According to HSE06, on the structure from r²SCAN, SrSi6N8 (space group Imm2) has an electronic permittivity in HSE06 of 4.19.
According to HSE06, on the structure from r²SCAN+rVV10, Ge2TeS2 (space group Cc) has an electronic permittivity in HSE06 of 6.00.
Experimentally, Ti2O3 (R-3c) has an electronic permittivity of 27.7 (along c, IR reflectance oscillator fit). At the HSE06, on the structure from r²SCAN level, Th2S3-type dititanium trioxide shows an electronic permittivity in HSE06 of 13.34.
According to HSE06, on the structure from r²SCANh, CuAlGeSe4 (space group I-4) has an electronic permittivity in HSE06 of 7.08.
According to HSE06, on the structure from r²SCAN, barium zinc niobium oxide (space group P-3m1) has an electronic permittivity in HSE06 of 4.45.
At the HSE06, on the structure from r²SCAN level, Hf3SnO8 (space group P2) shows an electronic permittivity in HSE06 of 4.08.
At the HSE06, on the structure from r²SCAN+rVV10 level, cesium strontium iodide (space group Cmcm) shows an electronic permittivity in HSE06 of 3.18.
According to HSE06, on the structure from r²SCAN, diarsenic pentasulfide (space group Fdd2) has an electronic permittivity in HSE06 of 4.48.
According to HSE06, on the structure from r²SCAN+rVV10, NaCdSbS3 (space group C2/c) has an electronic permittivity in HSE06 of 6.64.
At the HSE06, on the structure from r²SCAN level, ABW-type RbAlSiO4 shows an electronic permittivity in HSE06 of 2.34.
At the HSE06, on the structure from r²SCANh level, LaPaTe4 (space group R-3m) shows an electronic permittivity in HSE06 of 11.50.
According to HSE06, on the structure from r²SCAN, SrZr2O5 (space group Cmcm) has an electronic permittivity in HSE06 of 3.72.